DFT results

Within optB88-vdW, $\mathrm{Va_{Ag}}^{×}$ (4-fold site) in intermetallic Ba$_{2}$Ag$_{3}$In$_{4}$Ga in P-4m2 (30-atom supercell) is found to have a density of electronic states g(E) within roughly 0.4 eV on either side of the Fermi level of 0.570 states/eV per atom.

Within r2SCAN+SOC, $\mathrm{Va_{Hf}}^{×}$ (13-fold site) in intermetallic Hf$_{3}$ZrRh$_{2}$ in P4/mmm (24-atom supercell) is found to have a density of electronic states g(E) within roughly 0.4 eV on either side of the Fermi level of 0.798 states/eV per atom.

Within HSE, NiLaSiN in P4/nmm is found to have a density of electronic states g(E) within roughly 0.4 eV on either side of the Fermi level of 0.345 states/eV per atom.

$\mathrm{Va_{Ru}}^{×}$ in ruthenium silver oxide RuAgO$_{3}$ in Pmmm (30-atom supercell) was studied in r²SCAN, where its density of electronic states g(E) within roughly 0.4 eV on either side of the Fermi level equals 0.426 states/eV per atom.